* germanium(II) sulfide, free-standing 2D crystal, lattice fixed to that of GeSe: DFT-LDA electron affinity 3.73 eV
* α-cristobalite silicon(IV) oxide (space group P41212, No. 92): BKS (force field) energy per atom referenced to the P6322 structure -26.44 meV per atom
* In2Al2BAs5 (space group Cm), -1% biaxial strain in the (001) plane: DFT (PBEsol) calculated E_gap 0.35 eV
* SnCoGe (space group Pbca): DFT (PBE) unit-cell edge length a 6.239 angstrom, b-axis length 6.279 angstrom, lattice constant c 11.56 angstrom
* PbNiBO4 (space group Ccc2, No. 37): PBE+U atomic volume 14.9 A^3/atom
* TaNbMoP3 (space group P3m1, No. 156): DFT (PBE) (remark: doubtful: it includes the strain energy of another functional's geometry) E_f -0.86 eV per atom
* Ga6P5As (space group P3m1, No. 156), (0001) biaxial strain, ε = +2%: DFT (PBE) atomic volume 22.1 A^3/atom
* ordered MgS0.5Te0.5 (space group P3m1, No. 156): DFT (PBEsol) elastic constant C33 64.41 GPa, elastic constant C44 11.93 GPa, Poisson's ratio from the Hill-averaged bulk and shear moduli 0.358, longitudinal wave velocity of the polycrystalline aggregate 4.439 km/s, polycrystalline transverse sound velocity 2.086 km/s, elastic Debye temperature θ_D 231.6 K
* L21 Co2MnGa: DFT (PBEsol) K_0 219 GPa
* MgZn2S2Se (space group Imm2, No. 44): GLLB-SC electron effective mass m* 0.22 m_0
* CuInW2O8 (space group P2, No. 3), -2% [001] uniaxial strain: DFT (PBEsol) strain energy 2.836 meV per atom
* Hg4Cr2As3I3 (space group Pm, No. 6), (100) biaxial strain, ε = +1.5%: DFT (PBEsol) density of states within about 0.4 eV of the Fermi energy 0.240 states/eV per atom, spin polarization near E_F 68.60 %, largest atomic spin magnetic moment 3.767 Bohr magnetons, strain energy 1.340 meV per atom, average in-plane normal stress (+ tensile, − compressive) 0.572 GPa
* ordered Sn0.75Si0.25O2 (space group Immm, No. 71): rigid-ion Morse (force field) atomic volume 11.1 A^3/atom
* Nb2CTi (space group R-3m, No. 166): DFT (PBE) calculated E_gap 0.00 eV
* LiYHf2O6 (space group P4/mmm, No. 123): MACE-MPA-0 (machine-learned potential) wavenumber of the lowest-lying optical phonon at the Brillouin zone centre (negative if imaginary) -258.5 1/cm
* ordered ZnS0.5Se0.5 (space group Cm, No. 8): LDA (VWN) calculated E_gap 1.44 eV
* double perovskite Ba2ScNbO6 (space group Fm-3m, No. 225): DFT (PBE) calculated min. direct gap 2.676 eV
* 3R-LiTiS2 (space group R-3m): DFT (PBE) (remark: doubtful) density of states within about 0.2 eV of the Fermi energy 0.573 states/eV per atom, spin polarization near E_F 16.45 %, largest atomic spin magnetic moment 0.202 Bohr magnetons
* MoSeTe (space group P-6m2): PET-MAD-S 1.6+D3(BJ) (machine-learned potential) K_0 38 GPa
* BaMnWSiO6 (space group F-43m, No. 216): DFT (PBEsol) atomic volume 12.4 A^3/atom
* cubic perovskite lead metastannate: vdW-DF-C09 (remark: doubtful) directionally averaged hole effective mass (harmonic mean) 1.520 m_0
* LiPt3 (space group Pm-3m, No. 221): DFT (PBEsol) calculated E_gap 0.00 eV
* ordered W0.5Mo0.5 (space group Cmmm, No. 65): r2SCAN meta-GGA density of states within about 0.2 eV of the Fermi energy 0.473 states/eV per atom, energy per atom referenced to the CsCl-type structure 0.65 meV per atom
* ordered In0.25Ga0.75Se (space group P3m1, No. 156): DFT-LDA directionally averaged hole effective mass (harmonic mean) 0.167 m_0